Task: estimate the Boltzmann equation in r2SCAN+U result for ferropseudobrookite (Ti₂FeO₅) (temperature: 166).
Answer: mean width of the phonons, as a share of their frequency, at 166 K by the Boltzmann equation in r2SCAN+U 1.41 % and share of the lattice thermal conductivity that is tunnelling between modes at 166 K by the Boltzmann equation in r2SCAN+U 2.07 %